Calculations on Ag4CdGe2S7 (Cc) with r2SCAN yield a calculated density of 4.78 g/cm3, a formation energy with respect to competing phases of 4 meV atom⁻¹ and a cohesion energy of 3.29 eV/atom. With r2SCAN, we obtain for PdPtBi2 (P-3m1, #164) a volume of 23 Å³/atom. Calculations on Ti3Si2 (P4/mbm, #127) with r2SCAN+rVV10 yield a modulus of rigidity of 115 GPa and a Young modulus of 276 GPa. With r2SCAN+rVV10, we obtain for the CrB-type VB(0 1 0) surface an electron work function of 4.0 eV. With r2SCAN+rVV10, we obtain for the Na2UGeO6(1 1 2) surface (P42/m, #84) an E_vac − E_CBM (semilocal DFT) of 4.19 eV and a VBM depth below vacuum (semi-local functional) of 6.89 eV. Calculations on the BaZn(SeO3)2(0 0 1) surface (P21/c, #14) with r2SCAN+rVV10 yield an E_surf of 0.5 J/m². With r2SCAN, we obtain for a neutral Ag vacancy in Ag6SiO4(SeO4) (I41/amd) a change in net magnetic moment per vacancy of 0.00 Bohr magnetons. With r2SCAN, we obtain for SrZn2As2 (P-3m1) a ΔH_f of -0.8 eV/atom. Calculations on inverse perovskite Ca3SnO with r2SCAN+rVV10 yield an incompressibility of 62 GPa. With r2SCAN+rVV10, against HSE06's band edges, we obtain for nickel replacing antimony (Ni_Sb) in ordered Sb2Se1.5S1.5 (Pmc21, #26) a donor CTL below the CB minimum of 1.06 eV, a defect acceptor level above the valence band edge of 0.43 eV, a depth ΔE of the deepest defect level from the closer of E_c and E_v of 0.53 eV, a photon energy ħω_max at the maximum of the defect emission band of 0.00 eV and a classical carrier capture barrier ΔE_b of 0.00 eV. Calculations on Ba5Sn3 (I4/mcm, #140) with r2SCAN yield an incompressibility of 23 GPa. Calculations on ScInS3 (P21/m, #11) with HSE06 yield a calculated E_gap of 2.0 eV. With r2SCAN+rVV10, we obtain for the (110) surface of BeAl2SiN4 (I-42m) an E_surf of 2.8 J/m². Calculations on the Pt6CuGa(1 1 1) surface (Fm-3m, #225) with the study of adsorption in the RPA (on RPBE's orbitals and structures) yield an energy of on-top CO relative to the most favourable alternative site in the random-phase approximation of -0.08 eV. Calculations on Hf3SiO8 (I-42m) with r2SCAN+rVV10 yield a ΔH_f of -3.6 eV/atom. Calculations on the Hf2Ag(0 0 1) surface (I4/mmm, #139) with RPBE yield an E_ads(H) from RPBE of -0.45 eV, an E_ads(S) from RPBE of -2.86 eV and a difference in energy of adsorption (H minus S) at the GGA-RPBE level of 2.41 eV.